Simulation summary

compound, case, functional, remark, calculated mean energy of the majority-spin N p level in the gap (above the valence band edge) [eV], calculated bottom of the majority-spin N p level in the gap (above the valence band edge) [eV], calculated top of the majority-spin N p level in the gap (above the valence band edge) [eV], occupancy f of the majority-spin gap level with N p character [%], share on N of the majority-spin N p level in the gap [%]
3C-SiC (F-43m) with N on 3.12% of the Si sites (1.5×10²¹ cm⁻³), "periodic array of neutral dopants, at the undoped r2SCAN lattice, site symmetry 3m, no spin-orbit coupling", HSE06 on r2SCAN geometries, not checked against measurements; the valence band edge is ill-defined, 0.96, 0.91, 1.09, 100, 35